Calculated properties

surface reaction Si(CH3)(OC(CH3)(CHC(CH3)(O)))(ads) → SiOC(CH3)(CHC(CH3)(O))(ads) + CH3(ads) on Mo(110); harmonic transition-state theory on r2SCAN+rVV10//rev-vdW-DF2 (remark: the same calculation in rev-vdW-DF2 missed its lab check on barriers); decadic logarithm of the forward rate coefficient in s⁻¹ at 200 °C -1.2; decadic logarithm of the forward rate coefficient in s⁻¹ at 300 °C 1.2; decadic logarithm of the forward rate coefficient in s⁻¹ at 400 °C 2.9; log10 kb (s⁻¹ per site, unit coverages) at 300 °C 2.4
gas-phase reaction BiCl2Br → BiCl2 + Br; a collision-limit estimate on PBE0-D3(BJ) (remark: not checked against measurements); upper bound on log10(k∞/s⁻¹) at 200 °C -11.5; upper bound on log10(k∞/s⁻¹) at 300 °C -6.6; upper bound on log10(k∞/s⁻¹) at 400 °C -3.2
CO on unpassivated, bare Ti(0001), molecular adsorption, coverage 0.84 nm⁻²; vdW-DF2; closest bonding distance of adsorbate C to surface Ti 1.99 Å
4H-SiC, Se-for-C substitution, h configuration on the C sublattice, M(q = +1) = 1 μ_B, M(q = 0) = 0 μ_B; DD-r2SCAN (remark: such values missed their lab check); relaxation energy in charge state +1, from the equilibrium geometry of charge state 0 0.59 eV; S (q = +1, from the q = 0 geometry) 9.9; effective mode energy in charge state +1, one-dimensional +1/0 configuration coordinate 55 meV; relaxation energy in charge state 0, from the equilibrium geometry of charge state +1 0.39 eV; S (q = 0, from the q = +1 geometry) 6.3; effective mode energy in charge state 0, one-dimensional +1/0 configuration coordinate 54 meV
β-Si3N4, native N interstitial, spin state with total moment 0 μB for defect charge +1 and 1 μB for defect charge 0; HSE06 (remark: such barriers missed their lab check, and real ones can be far lower); classical h⁺ capture barrier (CCD curve crossing, q_initial = 0) 0.01 eV; Eb (Marcus), hole capture, q = 0 0.00 eV
wurtzite ZnO co-doped with Na (4.17% of cation sites) and Y (4.17% of cation sites), 0 GPa, Zn44Na2Y2O48 quasirandom supercell, single configuration; r2SCAN+rVV10 (remark: the same calculation in HSE06 missed its lab check); calculated E_gap (counting any defect levels) 1.33 eV
(10-14) surface of MgCl2, reaction Mg* + 2 Cl* + DME(g) → Mg vacancy + MgCl2(DME)(g) (DME = 1,2-dimethoxyethane) at a top Mg atom (originally bonded to 5 Cl), 1.56 nm² surface cell; r2SCAN+rVV10 (remark: not checked against measurements); net reaction energy per atom removed 1.48 eV
isolated system of one neutral platinum atom and one neutral lead atom, zero of energy at infinitely separated atoms, lowest electronic state obtained; scalar-relativistic ωB97M-V (remark: not checked against measurements; lacks spin-orbit coupling, which matters here); V(r = 2 Å) 0.115 eV; V(r = 2.2 Å) -2.692 eV
amorphous InGaZnO4 quenched at 270 K/ps, Zn atom (bonded to 4 O; 3.79 Å from the defect) at interstitial H (charge +1; as a hydroxyl; nearest metals Zn at 2.2 Å, Ga at 2.4 Å, Zn at 2.6 Å, Zn at 2.7 Å and In at 2.7 Å); HSE06 on r2SCAN geometries (remark: such values missed their lab check; a learned potential made the glass); ⁶⁷Zn quadrupole coupling constant (C_Q) 21.8 MHz
diamond cubic Si (Fd-3m, No. 227), Ge–vacancy pair, charge 0, atom: Ge with 3 Si at 2.40 to 2.52 Å, part of the defect; PBEsol ΔSCF on r2SCAN geometries (remark: such values missed their lab check; the ground state's spin is unsure; one k-point can split like atoms by about 0.3 eV; less sure, as charge may have moved towards the hole); Ge 2p core-level binding energy shift relative to substitutional Ge on the Si site in charge state 0 -0.28 eV
a single W adatom at a close-packed step of Ag(100); r2SCAN+rVV10 (remark: this method missed its lab check on metal adatoms; the adatom is metastable, as it's lower once it enters or rearranges the surface); E_ads at the step foot (vs. free atom, negative = bound) -3.228 eV
HNEtMe adsorbed on Ru(0001), with a quarter layer of O in hcp hollows (2×2), coverage 0.99 per nm², intact; r2SCAN+rVV10; closest bonding distance of adsorbate N to surface Ru 2.28 Å; largest change in C-N bond length on adsorption 0.037 Å; largest change in C-H bond length on adsorption -0.014 Å
amorphous In-Ga-Zn oxide (In:Ga:Zn = 1:3:2), O atom (bonded to 2 Ga and 1 Zn at 1.84 to 2.01 Å), defect-free, quenched sample 1; r2SCAN (remark: such values missed their lab check; a learned potential made the glass); ¹⁷O QCC (C_Q) 6.24 MHz; asymmetry parameter η of the electric field gradient tensor 0.46
splitting of surface-bound HCHO into surface-bound CH2 and one oxygen adatom on the (001) face of beta-Mo2N terminated by molybdenum and nitrogen; optB88-vdW//rev-vdW-DF2 (remark: not checked against measurements); reaction energy relative to isolated adsorbed species, without coadsorbate interactions -0.47 eV
SiGe (F-43m), recoiling Ge atom, bonded to 4 Si, 144-atom cell at 0 K, kicked along [0.75 0.4 1], 54° from pointing at a bonded neighbour, on a line that passes 1.3 Å from the Ge atom 3.7 Å ahead, one trajectory after a recoil of 24.8 eV; HSE06 on r2SCAN geometries (remark: not checked against measurements); trajectory maximum of E_pot − E_pot(perfect crystal) 19.28 eV
α-cristobalite SiO2(101) with OSiMe3 and OH coverages of 2.4 and 2.4 nm⁻², surface O atom (bonded to H and Si, and to Hf of the adsorbate; 3.4 Å below the adsorbate-free surface's top heavy atom) beside intact adsorbed HfCl4, at a coverage of 0.61/nm²; r2SCAN on r2SCAN+rVV10 geometries (remark: one of several forms of this termination); net Bader charge of the oxygen atom in the ground state -1.47 e; atoms-in-molecules (AIM) charge on O with the core vacancy present and its charge counted -0.91 e
isolated system of one neutral magnesium atom and one neutral chromium atom, most stable electronic state found within the spin-unrestricted approach; scalar-relativistic r2SCAN; ⟨S²⟩(R = 0.45 Å) 2.02; ⟨S²⟩(R = 0.5 Å) 2.03; ⟨S²⟩(R = 0.6 Å) 2.02; ⟨S²⟩(R = 0.7 Å) 2.02; ⟨S²⟩(R = 0.8 Å) 2.02; ⟨S²⟩(R = 0.9 Å) 2.02
amorphous indium gallium zinc oxide with an atomic ratio of In:Ga:Zn = 3:1:2, O atom (bonded to 3 In and 1 Zn; 3.56 Å from the defect) at an O vacancy (charge +2; the missing O was bonded to 3 In and 1 Zn; nearest metals Zn at 1.9 Å, In at 1.9 Å, In at 2.6 Å, In at 2.9 Å and In at 3.0 Å); r2SCAN (remark: such values missed their lab check; a learned potential made the glass; the sign means little, as η is near 1); ¹⁷O QCC (C_Q) -2.21 MHz; asymmetry parameter η of the electric field gradient tensor 0.94
CH3C(C)O* dissociation into CH3CO* and C* on Ir(111); r2SCAN+rVV10//rev-vdW-DF2 (remark: the same calculation in rev-vdW-DF2 missed its lab check); activation energy from the adsorbed reactant 0.52 eV
1T-SnS2 monolayer, free-standing, with adjacent upper-face and lower-face S vacancies at minimum separation and one Fe atom; rev-vdW-DF2 on r2SCAN+rVV10 geometries (remark: not checked against measurements; assumes that the spin changes freely); trans-sheet penetration energy barrier measured from the as-landed position 1.71 eV
Be-for-Al substitution at the (21-30) 180° domain wall of wurtzite-structure AlN, IDB* domain wall, kink-to-kink distance 2½ cells, step carried by the kinks already present, charge state q = -1, planar defect density of 1 per 82 Å² of wall; r2SCAN on r2SCAN+rVV10 geometries (remark: not checked against measurements; uncorrected for its images' field, which can attract the wall); easier-direction activation barrier for a domain-wall step across the defect 0.909 eV; barrier to the wall stepping through the defect in the less favourable direction 0.910 eV; highest overall energy barrier for domain-wall motion past the defect in the easier direction 1.184 eV; overall energy barrier for the domain wall to pass the defect, harder direction 1.208 eV
gas-phase ion-pair formation e⁻ + TaCl(OEt) → Ta(OEt)⁺ + Cl⁻ + e⁻; ωB97M-V//ωB97X-D3(BJ) (remark: not checked against measurements; a ground state's spin is unsure; spin-contaminated); thermochemical threshold at 0 K 8.40 eV
reaction Al(Cp)* → Al* + (Cp)* on Al-terminated θ-CuAl2(001) precovered with 10.9 Al per nm², surface cell area 1.46 nm²; harmonic transition-state theory on r2SCAN+rVV10//rev-vdW-DF2 (remark: the same calculation in rev-vdW-DF2 missed its lab check on clean surfaces' barriers); log10 of the reactive sticking probability at 300 °C 0.0
CH2CHC on a ScSi(010) surface terminated by both Sc and Si atoms (indexed with c < a < b); r2SCAN+rVV10//rev-vdW-DF2 (remark: the same calculation in rev-vdW-DF2 missed its lab check); formation energy with CH4(g) and H2(g) as reference states 3.64 eV